DFT results

[Boltzmann equation in r²SCAN] AgZn2InTe4 in I-4, temperature: 300: average lattice thermal conductivity at 300 K from the Boltzmann transport equation with r2SCAN = 3.81 W/m-K, worst-direction phonon thermal conductivity k_ph at 300 K (Boltzmann transport, r2SCAN) = 3.74 W/m-K, κ_L,max/κ_L,min at 300 K (r2SCAN, BTE) = 1.02, mean phonon Γ/ω (r2SCAN, 300 K) = 1.6 %, wave-like tunneling fraction of the lattice thermal conductivity at 300 K from the Boltzmann transport equation with r2SCAN = 2.25 %
[G0W0@r²SCAN] Mg₄Te₃Se in No. 31, gap: G0W0, wavelength: 589, thickness: 30: calculated G0W0 band gap to which the spectrum is shifted = 4.19 eV, calculated fundamental band gap from G₀W₀ = 4.19 eV
[Boltzmann equation in r²SCAN] stillwellite (CeSiBO₅) in No. 144: wave-like tunneling fraction of the lattice thermal conductivity at 300 K from the Boltzmann transport equation with r2SCAN = 8.24 %, average phonon linewidth-to-frequency ratio at 300 K from the Boltzmann transport equation with r2SCAN = 1.51 %
[DD-r²SCANH with spin-orbit coupling] PbAl2O4 in Ama2: calculated band gap = 6.29 eV
[r2SCAN] La3Ga5ZrO14 in P321: average volume per atom = 13.4 Å3/atom
[r2SCAN] NbOsB in Pbam, (011) surface: surface formation energy = 3.57 J/m²
[r2SCAN] orthorhombic cadmium orthostannate (remark: without LO-TO splitting): highest optical phonon frequency at Γ = 611 cm⁻¹
[r2SCAN] LaN₂ in No. 15: average volume per atom = 14.7 Å3/atom
[r2SCAN] Th₄SiAs₃ in No. 13: minimum over directions of the r2SCAN phonon-limited resistivity ρ at 300 K = 19.82 μΩ-cm
[Boltzmann equation in r²SCAN, with Na's mass set to 2] NaTa₃O₈ in No. 72, temperature: 300, mass of: Na, mass: 2.0: coherence fraction κ_C/(κ_P + κ_C) at 300 K from r2SCAN BTE calculations with one element's mass modified = 19.91 %, four-phonon contribution to the total scattering rate of heat-carrying phonons at 300 K with one element's mass modified (BTE, r2SCAN) = 10.3 %, κ-weighted median phonon MFP at 300 K with mass substitution on one element (Boltzmann transport, r2SCAN meta-GGA) = 11.3 nm, lattice thermal conductivity along the a axis at 300 K from the Boltzmann transport equation in r2SCAN with the atomic mass of one element changed = 4.99 W/m-K, b-axis lattice thermal conductivity at 300 K (BTE, r2SCAN) with the atomic mass of one element changed = 3.37 W/m-K, lattice thermal conductivity along the c axis at 300 K (BTE, r2SCAN, one element's mass modified) = 2.56 W/m-K
[r2SCAN] Sc₂Zr₂O₇ in No. 12, (110) slab: surface formation energy = 1.08 J/m²
[HSE06] magnesium zirconate in No. 161, temperature: 300: lattice thermal conductivity (LTC) along the highest-LTC direction, HSE06-BTE, 300 K = 11.13 W/m-K, directionally averaged lattice thermal conductivity κ_L of the isotopically pure crystal at 300 K from the HSE06 phonon BTE = 10.44 W/m-K, 4-phonon scattering normalised by total scattering for heat-transporting modes at 300 K (phonon Boltzmann equation, HSE06 hybrid DFT) = 3.5 %, phonon MFP at 50% of cumulative κ_L at 300 K from the HSE06 Boltzmann transport equation = 47.2 nm, lattice contribution to the a-axis thermal conductivity at 300 K (HSE06 + BTE) = 9.88 W/m-K, lattice thermal conductivity κ_b at 300 K from HSE06 BTE calculations = 9.88 W/m-K